First-principles data

At the DFT (PBE) level, hexagonal intermetallic AlMoCo6 (space group P-6m2, no. 187) shows a lattice parameter a of 5.080 Å, a lattice parameter c of 4.099 Å, a theoretical density of 8.638 g/cm³, an average nearest-neighbor distance of 2.495 Å, a minimum first-shell distance around Mo of 2.540 Å and a maximum first-shell bond length around molybdenum of 2.547 Å.
At the DFT (PBEsol) level, rock-salt GeS (space group Fm-3m, no. 225) shows an arithmetic mean of the Voigt and Reuss shear moduli of 53.68 GPa, an aggregate Young's modulus Y (VRH) of 129.1 GPa, an elastic stiffness coefficient c11 of 199.4 GPa, an elastic stiffness coefficient c12 of 8.94 GPa, an elastic stiffness coefficient c44 of 35.84 GPa and a Poisson's ratio (Voigt–Reuss–Hill average) of 0.203.
At the DFT (LDA) level, orthorhombic Cs2Sn2Br3I3 (space group Pmmm, no. 47) shows a frequency of the lowest Γ-point optical mode (negative values denote imaginary frequencies) of -62.31 cm-1.
According to DFT (PBEsol), cubic intermetallic NaCd3 (space group Pm-3m, no. 221) has a N(E) within ~0.2 eV of EF of 0.355 states/eV per atom, an arithmetic mean of the Voigt and Reuss shear moduli of 13.54 GPa, an aggregate Young's modulus Y (VRH) of 36.37 GPa, an elastic stiffness coefficient c11 of 50.54 GPa, an elastic stiffness coefficient c12 of 32.57 GPa and an elastic stiffness coefficient c44 of 17.82 GPa.